{"compound": "Sn diffusion along the coincidence interface of Ir(111) with Ti-terminated TiN(111)", "system": "matched at 16:13 surface cells, rotated by 13.9°, TiN strained by 0.8% and 0.8%", "method": "DFT (PBEsol)", "remark": "the same calculation in r2SCAN missed its lab check; an idealized interface; metastable, as the host can rebuild around the defect", "migration energy of the Sn–vacancy pair on Ir sites along [-101] [eV]": 2.74, "migration energy of the Sn–vacancy pair on Ir sites along [1-21] [eV]": 2.74}